crystal & space group & case & theory & remark & result \\
\hline
Sb₂SeTe₂ & - & nanosheet & PBE & - & electron affinity 4.02 eV \\
B4 zinc oxide & - & -0.75% biaxial strain in the (0001) plane & rigid-ion Morse (force field) & - & energy relative to the unstrained cell 0.794 meV/atom; mean in-plane stress, positive in tension -1.478 GPa \\
MoHfCN & R3m & - & SevenNet-l3i5 (machine-learned potential) & - & volume 11.2 Å³ per atom \\
intermetallic W₂Mo & Cmme & +1.2% biaxial strain in the (001) plane & LDA & - & calculated band gap 0.00 eV \\
CuAu-ordered Ga₀.₅In₀.₅P & P-4m2 & - & PET-OMAD-S (machine-learned potential) & - & bulk modulus 71 GPa \\
NaLaZn₂Cd₂P₄ & Pm & +2% uniaxial strain along [010] & CHGNet 0.3.0 (machine-learned potential) & - & volume 21.9 Å³ per atom \\
Cu2TeSe & P-6m2 & -3% biaxial strain in the (0001) plane & RPBE+D3 & - & calculated band gap 0.00 eV \\
In₄NPAs₂ & P-42m & - & optB88-vdW & doubtful & density of states within about 0.2 eV of the Fermi level 0.072 states/eV per atom \\